DFT results

Calculations on YAuAl2 [Cmcm] with r2SCAN yield an elastic tensor component C$_{44}$ of 53.7 GPa, an elastic tensor component C$_{55}$ of 90.3 GPa and an elastic tensor component C$_{66}$ of 61.2 GPa.